Simulation summary

At the r²SCAN level, BKNa2O3 in No. 59 (at a temperature of 300 K) shows a lattice thermal conductivity within one 100 nm grain (a) of 2.3 W/(m K), a lattice thermal conductivity within one 100 nm grain (b) of 2.0 W/(m K) and a lattice thermal conductivity within one 100 nm grain (c) of 1.8 W/(m K).